Computed values

[rev-vdW-DF2] hydroxylated α-cristobalite SiO2(101) (single silanols, 4.9 OH/nm²), band of the antisymmetric C-H stretch of CH3 bonded to Si (6 modes per cell) at the reacting site before the step O-SiMe3* + SiCl4 → O-SiCl3* + SiMe3Cl (earlier: SiMe3(NMe2) binds at O-H and loses NMe2 as HNMe2), 1.6 nm² surface cell (remark: not checked against measurements): IR intensity per cell from the dynamic dipole normal to the surface = 14 km/mol
[rev-vdW-DF2] clean Si(001)-2×1, band of the wag of AsH2 bonded to Si (mixed with the antisymmetric Si-C stretch of CH bonded to three Si; skeletal bend at CH bonded to three Si; one mode per cell) at the reacting site after the step AsH3(g) → AsH2* + H* (at the two atoms of one dimer (bare Si and bare C)), 2.4 nm² cell (remark: not checked against measurements; the product may have lower forms; less sure, as it couples to atoms that were held): IR intensity per cell from the dynamic dipole normal to the surface = 1.6 km/mol